Calculated properties

1. rhombohedral AlZnAg₂Sc₄ [R-3m]: GGA-PBEsol lowest zone-centre optic mode frequency (negative when imaginary) 63.15 1/cm
2. trigonal Ga₂AlAg₃S₆ [P31c]: HSE06 calculated bandgap energy 2.08 eV
3. tetragonal tungsten tetrabromide oxide [I4], -0.75% isotropic strain within the (001) plane: HSE06 calculated bandgap energy 1.77 eV
4. rhombohedral Ca₄Se₃ [R-3m]: GGA-PBEsol volume per atom 28.0 A^3/atom
5. Mg2ZrRh4Ge [P4/mmm]: HSE06 bulk elastic modulus 175 GPa
6. TiRhPtCu [Pmmm]: HSE06 θ_D from the mean sound velocity 403.7 K
7. tetragonal SnHfO₄ [P4/nmm]: LAK electron effective mass 0.28 m₀
8. orthorhombic HgCd₇SeTe₇ [Pmm2]: HSE06 calculated direct gap E_g,dir 1.097 eV
9. tetragonal In₄Sc₂Ca [I4/mmm]: PET-OMat-S (machine-learned potential) volume per atom 25.2 A^3/atom
10. cubic TaF₃Cl [Pm-3m], constrained to the VF₃Cl lattice: LAK DOS near E_F (about ±0.2 eV) 0.338 states/eV per atom
11. monoclinic AgKO₂ [C2/m]: vdW-DF2 E_form -0.97 eV atom⁻¹
12. CsK2RhO2 [I4/mmm]: r²SCAN net magnetization 0.33 μ_B/atom